DFT results

At the PBEsol level, Ir2SbAsSe2 (P21) (-1.5% uniaxial strain parallel to [001]) shows an elastic strain energy of 3.833 meV atom⁻¹ and a uniaxial stress σ (positive in tension) of -4.429 GPa.
According to r2SCAN, Hf2ZrIn intermetallic (P4/mmm) (remark: without LO-TO splitting) has an ω_max(Γ) of 170 cm⁻¹.
At the WC level, the magnesium zinc selenide Mg5ZnSe6 (Cm) shows a hole eff. mass (directional harmonic avg.) of 0.473 m0 and a ΔE_mix vs. R3m MgSe and R3m ZnSe of 5.925 meV atom⁻¹.
At the GAM level, MoTaCN (P-3m1) shows a near-Fermi-level density of states (DOS, window half-width ≈ 0.2 eV) of 0.212 states/eV per atom.